Calculations on Nb substituting for Ti in TiCoPtAl (space group I-4m2) (1 in 8) with PET-OMat-S (machine-learned potential) yield an energy of substitution of 1.14 eV.

With r²SCAN, we obtain for $\mathrm{Ge_{Sb}}$ in BaRh$_{2}$Sb (space group R-3m, rhombohedral) (1 of 8 replaced) an energy of substitution of 0.34 eV.

Calculations on $\mathrm{Sb_{Se}}$ (site 2 of 4) in Ge$_{8}$S$_{3}$Se$_{4}$Te (space group Cm, monoclinic) (1 of 12 replaced) with HSE (remark: doubtful: it includes the strain energy of another functional's geometry) yield an energy of substitution of 1.12 eV.

With r2SCAN+rVV10, we obtain for $\mathrm{Mg_{In}}$ (next to 6 Cu) in CoCuIn$_{2}$ (space group P6/mmm, hexagonal) (1 of 18 replaced) an energy of substitution of -0.06 eV.

With PET-OMat-S (machine-learned potential), we obtain for $\mathrm{Hf_{Sr}}$ in SrCu$_{2}$O$_{3}$ (space group Cmmm, orthorhombic) (1 of 6 replaced) an energy of substitution of -1.35 eV.

Calculations on $\mathrm{Fe_{Rh}}$ in Zr$_{5}$Rh$_{2}$Pt (space group Fmmm, orthorhombic) (1 of 8 replaced) with SevenNet-0 (machine-learned potential) (remark: doubtful: it relaxed to a cell whose proportions differ from the given one's by over 8%) yield an energy of substitution of 1.07 eV.

Calculations on Mo substituting for Sb (site 4 of 4) in Sb4Te3 (space group C2/m) (1 in 24) with HSE (remark: doubtful: it includes the strain energy of another functional's geometry) yield an energy of substitution of 0.12 eV.

With r²SCAN, we obtain for Mo substituting for Si in Ta2Si (space group I4/mcm) (1 in 8) an energy of substitution of 3.16 eV.

With HSE06+D3(BJ), we obtain for I substituting for Te in Sn3S3Se2Te (space group P1) (1 in 4) an energy of substitution of -0.60 eV.

With rVV10, we obtain for $\mathrm{Br_{S}}$ (site 5 of 6) in anorpiment (As$_{2}$S$_{3}$) (space group P-1, triclinic) (1 of 24 replaced) an energy of substitution of 0.31 eV.

Calculations on $\mathrm{Mo_{Ti}}$ in Ti$_{2}$WNi (space group Fm-3m, cubic) (1 of 16 replaced) with PET-MAD-S 1.6 (machine-learned potential) yield an energy of substitution of 0.16 eV.

With MS1, we obtain for $\mathrm{Sn_{Si}}$ in Pt$_{3}$Si (space group Pnma, orthorhombic) (1 of 8 replaced) (remark: doubtful: it includes the strain energy of another functional's geometry) an energy of substitution of 1.10 eV.

With PET-MAD-S 1.6 (machine-learned potential), we obtain for $\mathrm{Cd_{Zn}}$ in AgZnGa (space group I4mm, tetragonal) (1 of 9 replaced) an energy of substitution of 0.18 eV.

With vdW-DF3-opt1, we obtain for $\mathrm{Ga_{Zn}}$ (site 1 of 2) in Ag$_{6}$Zn$_{6}$Sn (space group C2/m, monoclinic) (1 of 12 replaced) (remark: doubtful: it includes the strain energy of another functional's geometry) an energy of substitution of 0.21 eV.

With r²SCAN, we obtain for $\mathrm{In_{Ge}}$ in BaNiGe (space group Pnma, orthorhombic) (1 of 8 replaced) an energy of substitution of 0.92 eV.

With r²SCAN, we obtain for $\mathrm{Pt_{Zn}}$ in orthorhombic perovskite ZnGeO$_{3}$ (1 of 8 replaced) an energy of substitution of 5.11 eV.

With GGA-PBEsol, we obtain for $\mathrm{Zr_{Zn}}$ in ZnCN$_{2}$ (space group C2, monoclinic) (1 of 8 replaced) (remark: doubtful: the cell isn't fully relaxed) an energy of substitution of -0.62 eV.

With MS0, we obtain for Zn substituting for B in SrB<sub>2</sub>F<sub>8</sub> (space group C2/m) (site fraction 1/8) (remark: doubtful: it includes the strain energy of another functional's geometry) an energy of substitution of 6.06 eV.

With PET-OMAD-S+D3(BJ) (machine-learned potential), we obtain for $\mathrm{Hg_{Cd}}$ (site 4 of 4) in Cd$_{4}$ZnS$_{4}$Se (space group Imm2, orthorhombic) (1 of 12 replaced) an energy of substitution of 0.88 eV.

With HSE, we obtain for $\mathrm{Ni_{Pt}}$ (site 1 of 4) in Pt$_{7}$In$_{3}$ (space group P-1, triclinic) (1 of 21 replaced) (remark: doubtful: it includes the strain energy of another functional's geometry) an energy of substitution of 0.62 eV.

With r2SCAN+SOC, we obtain for Cd substituting for Sn in ScAgSn (space group P63mc) (1 in 12) an energy of substitution of 1.16 eV.

Calculations on Al substituting for Ni in NiSi (space group Pmmn) (1 in 16) with N12 yield an energy of substitution of 2.35 eV.

With PET-MAD-S 1.6 (machine-learned potential), we obtain for $\mathrm{Pd_{Cu}}$ in SrCuGe (space group P2$_{1}$3, cubic) (1 of 8 replaced) an energy of substitution of -0.98 eV.

With SCAN, we obtain for $\mathrm{Cl_{S}}$ in TlCuS (space group P4/nmm, tetragonal) (1 of 8 replaced) (remark: doubtful: it includes the strain energy of another functional's geometry) an energy of substitution of -0.14 eV.

With rMS-RPBEl, we obtain for $\mathrm{Sn_{Cd}}$ in hexagonal CdS (1 of 24 replaced) an energy of substitution of 1.22 eV.

With HSE, we obtain for $\mathrm{Au_{Ag}}$ (11-fold site) in La$_{2}$Ag$_{3}$Cu$_{2}$ (space group C2/m, monoclinic) (1 of 12 replaced) an energy of substitution of -0.77 eV.

With HSE, we obtain for $\mathrm{As_{Ru}}$ in RuO$_{2}$ (space group Pa-3, cubic) (1 of 8 replaced) an energy of substitution of 0.64 eV.

Calculations on $\mathrm{Al_{Zn}}$ (site 1 of 2) in Mg$_{2}$Hg$_{3}$Zn$_{2}$Te$_{7}$ (space group P1, triclinic) (1 of 4 replaced) with SevenNet-l3i5 (machine-learned potential) yield an energy of substitution of 0.07 eV.

Calculations on Bi substituting for Al in AgAlTe2 (space group I-42d) (1 in 8) with GGA-PBEsol yield an energy of substitution of 1.48 eV.

With HSE, we obtain for $\mathrm{Sn_{Al}}$ in MoSi2-type Au$_{2}$Al (space group I4/mmm, tetragonal) (1 of 16 replaced) an energy of substitution of 1.32 eV.

With LDA, we obtain for $\mathrm{Mo_{Al}}$ in AlB$_{2}$ (space group P6/mmm, hexagonal) (1 of 24 replaced) (remark: doubtful: it includes the strain energy of another functional's geometry) an energy of substitution of -1.00 eV.

Calculations on $\mathrm{Ta_{Zn}}$ in hexagonal ZnTe (space group P6$_{3}$mc, hexagonal) (1 of 18 replaced) with optB86b-vdW (remark: doubtful: it includes the strain energy of another functional's geometry) yield an energy of substitution of 3.63 eV.